Computed values

Task: estimate the r²SCAN result for NbPaN2 in R-3m, No. 166.
Answer: calculated band gap 0.00 eV

Q: What does r²SCAN give for Pt5FeSi in P4/mmm, No. 123?
A: The net magnetic moment is 0.00 μB/atom.